Calculated properties

Sc2PAs (R-3m), Se substituting for P, 1 in 13 / hybrid DFT (HSE06) / DOS within ~0.4 eV of EF 0.094 states/eV per atom